Computed values

A surface Ga atom (bonded to 4 O, and to N of the adsorbate; 0.9 Å below the adsorbate-free surface's top heavy atom) beside intact adsorbed SiH(NMe2)3 on OH-terminated amorphous InGaZnO4 (6.9 OH nm⁻²) (adsorption density 0.86 nm⁻²) was studied in r²SCAN on r²SCAN+rVV10 geometries (remark: one small patch, and a learned potential made the glass; the surface is metastable, as it has a lower form; at best metastable, as a reacted form is lower), where its Bader charge of Ga (ground state) equals 1.90 e and its Bader charge of Ga (with the core hole, counting its charge) equals 2.27 e.

Within r²SCAN, a vacancy of As next to interstitial H in zinc-blende GaAs in F-43m (charge 0, atom: Ga with 3 As at 2.49 to 2.69 Å and 1 Ga at 2.79 Å, 2.0 Å from the defect) (remark: the vacancy's electrons may be shared out unevenly) is found to have a Bader charge of Ga (ground state) of 0.49 e and a change in the Bader charge of Ga (from the perfect crystal) of -0.18 e.

Ga_Ge at the ESF on the (111) plane in cubic Ge in #227 (defect charge of -1) was studied in r²SCAN (VASP), where its Bader charge of Ga (on the site nearest the fault plane) equals 0.3 e, its shortest Ga-Ge distance (on the site nearest the fault plane) equals 2.426 Å, its displacement of Ga off its site (on the site nearest the fault plane) equals 0.00 Å, its Bader charge of Ga (far from the fault) equals 0.3 e, its shortest Ga-Ge distance (far from the fault) equals 2.429 Å and its displacement of Ga off its site (far from the fault) equals 0.00 Å.

one Ga atom on free-standing monolayer 1H-MoS2 with a vacancy of one Mo and three of its S neighbours (cut from the upper face) (where it lands from above) was studied in r²SCAN+rVV10, where its Bader charge of Ga equals 0.48 e, its Hirshfeld moment of Ga equals 0.05 μB, its net spin moment equals 1 μB, its shortest Ga-S distance equals 2.69 Å and its shortest Ga-Mo distance equals 2.99 Å.

Within r²SCAN, a magnesium-for-gallium substitution complexed with a vacant oxygen site in β-Ga2O3 in #12 (charge +1, on the O site with 4 Ga at 1.87 to 2.08 Å and the Ga site with 6 O at 1.94 to 2.08 Å, atom: Ga with 5 O at 1.86 to 2.05 Å, 2.3 Å from the defect) is found to have a Bader charge of Ga (ground state) of 1.94 e and a change in the Bader charge of Ga (from the perfect crystal) of -0.06 e.

A vacant nitrogen site complexed with a hydrogen interstitial defect in wurtzite GaN in #186 (charge 0, atom: Ga with 3 N at 1.97 to 2.06 Å and 1 Ga at 2.70 Å, 1.8 Å from the defect) was studied in r²SCAN (remark: the vacancy's electrons may be shared out unevenly), where its Bader charge of Ga (ground state) equals 1.07 e and its change in the Bader charge of Ga (from the perfect crystal) equals -0.54 e.

Within r²SCAN, Ga on Ru's site at the I2 stacking fault on (0001) in Ru in P63/mmc is found to have a Bader charge of Ga (on the site nearest the fault plane) of 0.40 e, a distance from Ga to its nearest atom (on the site nearest the fault plane) of 2.707 Å, a Bader charge of Ga (far from the fault) of 0.44 e, a distance from Ga to its nearest atom (far from the fault) of 2.668 Å and a relaxation volume (far from the fault) of 0.9 Å³.

Ga on Ag's site in Ag in Fm-3m (108-site supercell) was studied in r²SCAN, where its Bader charge of Ga equals 0.27 e, its shortest Ga-Ag distance equals 2.89 Å, its displacement of Ga off the lattice site equals 0.00 Å, its coordination number of Ga equals 12, its relaxation volume equals -2.1 Å³ and its isotropic value of the elastic dipole tensor equals -1.4 eV.